First-principles data

rSCAN gives Ga substituting for Pt in PtSSe [P-3m1] (1 in 8) a density of states within about 0.4 eV of the Fermi level of 0.191 states/eV per atom.
HSE06 hybrid DFT gives the neutral V<sub>Ni</sub> defect (site 1 of 4) in monoclinic LaY<sub>3</sub>Ni<sub>8</sub> [No. 8] (36-atom supercell, referenced to the pure elements) (remark: doubtful: it includes the strain energy of another functional's geometry) a defect formation energy of 1.38 eV.
r²SCAN+SOC predicts that tetragonal ordered Mg<sub>0.5</sub>Cd<sub>0.5</sub>S<sub>0.5</sub>Se<sub>0.5</sub>(1 1 0) [No. 123] (8.2-Å-thick slab) has an ionization energy of 4.99 eV.
PBEsol+DMFT gives tetragonal Ir<sub>8</sub>Pd(1 0 0) [No. 139] (8.1-Å-thick slab) a largest lasting moment of a d shell in the paramagnet of 0.030 μB, a largest instantaneous moment of a d shell of 0.836 μB and a mass enhancement of the quasiparticles of 1.005.
r2SCAN meta-GGA gives orthorhombic In<sub>3</sub>B<sub>2</sub>PAs<sub>4</sub>(1 0 0) [No. 44] (7.6-Å-thick slab) a density of states within about 0.2 eV of the Fermi level of 0.099 states/eV per atom.
HSE06 hybrid DFT predicts that orthorhombic PbCdSn<sub>2</sub>Te<sub>3</sub>Se [No. 47] has a calculated band gap of 0.00 eV.
r²SCAN+SOC predicts that a neutral Cu-on-Y antisite (18-fold site) in Y2Pt5Cu5 [Pmmm] (24-atom cell, from the pure elements) (remark: doubtful: it includes the strain energy of another functional's geometry) has a defect formation energy of 4.59 eV.
r²SCAN+D3(BJ) predicts that a free-standing 2D crystal of monoclinic PbMn<sub>2</sub>Br<sub>6</sub> [No. 12] (layer number N = 1) has a largest spin moment on one atom of 4.617 μB.
PBEsol+DMFT gives tetragonal Rh<sub>4</sub>Co<sub>5</sub> [No. 139] a largest lasting moment of a d shell in the paramagnet of 0.968 μB and a largest instantaneous moment of a d shell of 1.722 μB.
DFT (PBEsol) gives orthorhombic CrWTiHf<sub>2</sub>N<sub>5</sub> [No. 44] a density of states within about 0.4 eV of the Fermi level of 0.403 states/eV per atom, a spin polarisation near the Fermi level of -7.19 % and a largest spin moment on one atom of 2.029 μB.
MS0 predicts that a free-standing 2D crystal of rhombohedral Li<sub>2</sub>SeI<sub>6</sub> [No. 148] (2-layer) has an ionization energy of 6.59 eV.
HSE06 hybrid DFT predicts that a vanadium-on-Sn substitution in SnAg2BeS4 [I-4] (1 in every 4 substituted) has a calculated gap between filled and empty levels of 1.318 eV, a net spin moment of the cell of 1 μB and a largest spin moment on one atom of 1.147 μB.
r2SCAN meta-GGA predicts that the (010) surface of Sr2Cu [Pnma] (4.3 Å film) has a surface energy of 0.54 J/m2.
r²SCAN+SOC gives V4AuC3 [P63/mmc] a density of states within about 0.4 eV of the Fermi level of 0.566 states/eV per atom.
HSE06 hybrid DFT predicts that a free-standing 2D crystal of Li<sub>2</sub>TeI<sub>6</sub> has a calculated widest gap near the Fermi level of 2.853 eV and a calculated gap between filled and empty levels of 2.853 eV.
DFT (PBEsol) predicts that orthorhombic MoNi<sub>2</sub>(0 0 1) [No. 63] (4.2-Å-thick slab) has a work function of 4.91 eV.
MACE-MPA-0 (machine-learned potential) predicts that monoclinic ordered Cd<sub>0.125</sub>Hg<sub>0.125</sub>Zn<sub>0.75</sub>Te<sub>0.125</sub>Se<sub>0.875</sub> [No. 8] has a volume of 26.1 Å³/atom.
r2SCAN meta-GGA gives the Sn<sub>Ge</sub> defect in stannite Cu<sub>2</sub>ZnGeTe<sub>4</sub> (substituted fraction x = 1/4) a substitution energy of -0.32 eV.
TASK predicts that hcp Ni(10-11) (9.4-Å-thick slab) has a net moment of 0.75 μB/atom.
CHGNet 0.3.0 (machine-learned potential) gives monoclinic FeCo<sub>4</sub>Ni<sub>8</sub>(1 0 0) [No. 12] (11.6-Å-thick slab) a surface energy of 1.94 J/m2.
DFT (PBEsol) gives the neutral V<sub>Hf</sub> defect (site 2 of 2) in hexagonal ordered Hf<sub>2</sub>CSi<sub>0.5</sub>Ge<sub>0.5</sub> [No. 187] (cell size N<sub>atoms</sub> = 32) a density of states within about 0.4 eV of the Fermi level of 0.291 states/eV per atom.
HSE06 hybrid DFT predicts that perovskite LaNiO<sub>3</sub> [No. 167] has a density of states within about 0.4 eV of the Fermi level of 0.211 states/eV per atom.
TASK predicts that Nb substituting for Si in zinc-blende SiGe [F-43m] (1 in 27) has a net spin moment of the cell of 1 μB and a largest spin moment on one atom of 0.868 μB.
r2SCAN meta-GGA predicts that the C<sub>B</sub> defect in monoclinic YRh<sub>2</sub>NiB [No. 10] (substituted fraction x = 1/6) has a lattice constant a of 3.969 Å, a lattice constant b of 4.178 Å, a lattice constant c of 4.178 Å, a mean distance from the doped site to its 6 nearest neighbours of 2.014 Å and a change in volume per atom of -0.174 %.